Calculated properties

compound & symmetry & functional & volume [Å³/atom] \\
\hline
ScNbGe & No. 129 & OFR2 & 18.7 \\
TaNbGe & No. 69 & GGA-PBEsol & 16.6 \\